Computed values

Calculations on GeSi3 in P-6m2 with PET-OMAD-S (machine-learned potential) yield a compression modulus of 82 GPa.